Task: estimate the HSE06 result for an adsorbed F atom on an isolated WS2 monolayer (2H polytype) with both in-plane lattice constants expanded by 4% (remark: not checked against measurements).
Answer: formation energy when neutral (from F2 gas) -0.24 eV

Task: estimate the ωB97X-D3(BJ) result for the gas-phase protolysis TaF4I + HI → TaF3I2 + HF.
Answer: reaction entropy at 298 K and 1 bar -6.3 J/(mol K) and zero-point contribution to the reaction enthalpy 6.0 kJ/mol

Task: estimate the HSE06 result for a Ge dangling bond (backed by three O) with added O near the interface of GeO2 on Ge(001) (within non-crystalline GeO2, 3.6 Å from interface no. 2) (remark: one site in one model; shallow levels aren't counted; a lower structure may be missing; the passivant also bonds to other atoms; its rebonding leaves an atom further out short of a bond).
Answer: stable charge with the Fermi level at the VBM of Ge 1 e and stable charge with the Fermi level at the CBM of Ge -1 e

Task: estimate the r2SCAN+rVV10 result for the band of the Si-N stretch of NH2 bonded to Si (mixed with the motion of the slab's own bonds; rock of NH2 bonded to Si; 7 modes per cell) at the reacting site after the step N-MoF5* + NH3 → N-MoF4(NH2)* + HF (earlier: MoF6 binds at N-H and loses F as HF; one surface proton had also moved) on β-Si3N4(0001) surface terminated with 6.0 NH2 and 6.0 NH per nm² (1.5 nm² per periodic cell) (remark: not checked against measurements; the product may have lower forms).
Answer: infrared intensity (per cell, field normal to the surface) 69 km/mol

Task: estimate the HSE06 result for an O vacancy with added NH near the interface of SiO2 on the polar faces of GaN (0.7 Å into the amorphous SiO2 from interface 1, the Ga face, (0001), of GaN against SiO2) (remark: one site in one model; this method missed its lab check).
Answer: isotropic N-14 hyperfine coupling of the atom with the most spin (charge state +1) 31.7 MHz

Task: estimate the r2SCAN on HSE06 geometries result for Hf on Al's site next to a vacancy of Al in alpha-Al2O3 (space group R-3c) (charge 0, spin 1, about C1 symmetry, nucleus: Al with 6 O at 1.84 to 1.99 Å, 3.38 Å from the atom with the most spin) (remark: the isotropic part lacks core polarization).
Answer: isotropic ²⁷Al hyperfine coupling a -9.70 MHz and axial ²⁷Al hyperfine coupling b (A∥ = a + 2b) 0.46 MHz

Q: What does ωB97M-V/SMD//B3LYP-D4 give for the wet chemical oxidation of the Si-Ge bond in SiGe (cluster model SiH3-GeH3) by aqueous H2SO5 (3 extra waters included explicitly, relative to the preassociated etchant at 1 M, single-step oxidation path) (remark: this method missed its lab check; ωB97M-V's barriers for Ge and SiGe are far above those from measured etch rates)?
A: The gas-phase electronic part of the Gibbs energy barrier at 25 °C is 192.9 kJ/mol, the continuum solvation part of the Gibbs energy barrier at 25 °C is -102.9 kJ/mol, the zero-point part of the Gibbs energy barrier at 25 °C is -4.6 kJ/mol, the thermal enthalpy part of the Gibbs energy barrier at 25 °C is 0.5 kJ/mol and the entropic (-TΔS) part of the Gibbs energy barrier at 25 °C is 47.8 kJ/mol.

Q: What does r2SCAN+rVV10 give for the etch step (*Si)SiCl3 + F(g) → *Si• + SiCl3F(g) (F• breaking the last Si-Si back bond; once the site has reacted with 2 Cl2) on Si(100)-(2×1), with one Cl on each dimer atom (1.18 nm² cell) (remark: not checked against measurements; includes the strain of a crowded layer)?
A: The reaction energy (from the separated reactants to the separated products) is -6.43 eV, the reaction energy (from the separated reactants to the adsorbed products, before desorption) is -6.74 eV and the desorption energy of the gaseous product is 0.31 eV.

Task: estimate the RPBE on r2SCAN geometries result for Ta on Nb's site in NbAl3 (space group I4/mmm) (remark: not checked against measurements).
Answer: solution energy (against bulk Ta and bulk Nb) 0.42 eV

Q: What does ωB97M-V/C-PCM//B3LYP-D4 give for the oxidation of the Si-Si bond in the silicon cluster model SiH2(SiH3)-SiH3 by H2O2 in aqueous solution (4 additional explicit waters, etchant concentration 1 mol L⁻¹, via a stepwise oxidation mechanism, not the lowest route located) (remark: this method missed its lab check; a structure keeps a stray imaginary mode)?
A: The Gibbs energy barrier at 25 °C (largest rise from the reactants or any minimum reached first) is 135.8 kJ/mol.

Task: estimate the r2SCAN result for N on O's site near the interface of amorphous Al2O3 on amorphous InGaZn4O7 (0.3 Å into the amorphous Al2O3 from interface 1, at a site bonded to 1 Al + 1 Ga + 2 Zn, Fermi level at the VBM of amorphous InGaZn4O7, against N2 molecules and O2 molecules) (remark: one site in one model; not checked against measurements).
Answer: formation energy (charge -1) 5.14 eV

Task: estimate the HSE06 ΔSCF on r2SCAN geometries result for a Zn atom (neighbours O at 1.98, 1.99, 2.01 and 2.01 Å; nearest metal Ga at 3.29 Å; 2.78 Å from the defect) at interstitial H (charge +1; as a hydroxyl; nearest metals Ga at 2.5 Å, In at 2.7 Å, Zn at 2.8 Å, Ga at 3.1 Å and In at 3.1 Å) in amorphous InGaZnO_x (In/Ga/Zn molar ratio 3/2/1) (remark: not checked against measurements; a learned potential made the glass; includes a lasting rearrangement of the glass; without the cell's charged background, about 0.2 eV higher per unit of positive charge).
Answer: core-level Zn 2p binding-energy shift (relative to its element's mean in the defect-free film) 0.32 eV

Q: What does PBE0-D3(BJ)/SMD//B3LYP-D4 give for the reaction of Si(OH)3(SiH(SiH3)2) with H2O in water to yield Si(OH)4 and SiH2(SiH3)2 (1 M undissociated species in pure water, implicit solvent only) (remark: checked against only a few measurements)?
A: The Gibbs energy of reaction at 25 °C is -100.6 kJ/mol.

Q: What does ωB97M-V/SMD//B3LYP-D4 give for aqueous-phase B–N bond cleavage of B(NH2)2–NHB(NH2)2 by the F⁻ anion (cluster model of boron nitride) (microsolvated by 3 extra waters, 1 mol/L etchant, associative route) (remark: this method missed its lab check)?
A: The electronic energy of the reactant complex relative to the separated reactants is -44.0 kJ/mol, the electronic energy of the first transition state relative to the separated reactants (B-F forms) is 20.3 kJ/mol, the electronic energy of the first intermediate relative to the separated reactants (adduct) is 3.3 kJ/mol, the electronic energy of the second transition state relative to the separated reactants (H transfer) is 39.2 kJ/mol, the electronic energy of the second intermediate relative to the separated reactants (adduct) is 18.3 kJ/mol and the electronic energy of the third transition state relative to the separated reactants (B-N breaks) is 52.3 kJ/mol.

Task: estimate the ωB97M-V//ωB97X-D3(BJ) result for gas-phase DI of M = Y(iPr)Cl2, e⁻ + M → YCl2 + iPr⁺ + 2 e⁻ (remark: not checked against measurements).
Answer: thermochemical threshold energy at 0 K 9.90 eV

Task: estimate the harmonic transition-state theory on rev-vdW-DF2 result for the surface reaction (CH3)2NNH2* → CH3N(CH2)NH2* + H* on the (110) face of molybdenum with 1.1 preadsorbed C6H5CH3 per nm² (slab cell with a surface area of 1.75 nm²) (remark: this method missed its lab check on clean surfaces' barriers; may be too fast, as any rise to the separated fragments isn't counted).
Answer: log10 of the forward rate constant in s⁻¹ (200 °C) 9.3, log10 of the forward rate constant in s⁻¹ (300 °C) 9.9 and log10 of the forward rate constant in s⁻¹ (400 °C) 10.3

Task: estimate the ωB97X-D3(BJ) result for the gas-phase oxidative addition CuCp + H2O → CuHCp(OH).
Answer: Hirshfeld charge on the Cu in the product 0.52 e

Q: What does r2SCAN give for the complex formed by a vacant Hf site and a Si-on-Hf antisite in hafnium silicate (space group I4_1/amd) (q = -4, point group C2)?
A: The mean distance from Si to 2 O neighbours (for the defect's Si) is 1.594 Å and the net spin moment is 0 μB.

Task: estimate the HSE06 result for V_O near an interface of HfO2/SiO2/Si(110) (within the amorphous SiO2 layer adjoining the upper (110) silicon surface, at a distance of 0.2 Å from interface 1, 2 Si in the site's first shell) (remark: one site in one model; this method missed its lab check).
Answer: effective correlation energy U (charge 0) 5.52 eV

Q: What does G0W0@ωB97X-D3(BJ)//ωB97X-D3(BJ) give for gaseous AlH (name: aluminium monohydride)?
A: The binding energy of occupied level 1 (counted from the highest, with levels of like energy grouped) is 8.3 eV.

Q: What does r2SCAN+rVV10 give for an antiparallel bilayer of H-WTe2 on PtS2 in AbC AcA stacking (sites lettered from the bottom, anions in capitals, strained to a common lattice) (remark: not checked against measurements)?
A: The interlayer spacing between the facing atomic planes is 3.154 Å, the electrostatic potential step (vacuum above minus below) is 415.2 mV, the interlayer shear mode of rigid layers is 18.5 cm-1, the interlayer breathing mode of rigid layers is 25.5 cm-1 and the electron transfer from the lower layer to the upper is -13.22 ×10¹² cm⁻².

Q: What does r2SCAN+rVV10 give for the ligand transfer F* + AlCl(CH3)2 → CH3* + AlFCl(CH3), which hands CH3 to a top Ti atom (originally bonded to 4 O and 2 F) on fluorinated anatase TiO2(101), with 10.3 F per nm² (1.16 nm² slab cell)?
A: The C-Ti distance at the transition state (a bond that the reaction forms) is 2.13 Å, the Al-F distance at the transition state (a bond that the reaction forms) is 1.70 Å, the Al-C distance at the transition state (a bond that the reaction breaks) is 2.99 Å, the F-Ti distance at the transition state (a bond that the reaction breaks) is 2.16 Å and the lower bound on the transition state's imaginary frequency is 24 cm-1.

Task: estimate the HISS result for W on Si's site near the interface of Si4O5N2 on Si(001) (1.4 Å into the amorphous Si4O5N2 from interface 2, at a site bonded to 1 N + 3 O, Fermi level at the VBM of Si, against bcc W and Si) (remark: one site in one model; a hybrid's energy for a metal is a doubtful reference; not checked against measurements).
Answer: formation energy (charge +1) 4.77 eV and formation energy (charge 0) 5.63 eV

Q: What does r2SCAN+rVV10 on rescaled r2SCAN geometries give for the F interstitial in ditungsten carbide (space group P-31m) (most favorable position, F surrounded by 8 C and 6 W atoms, with respect to F in gaseous F2) (remark: not checked against measurements)?
A: The solution energy (without zero-point energy) is -0.17 eV and the solution energy (with zero-point energy from r2SCAN) is -0.17 eV.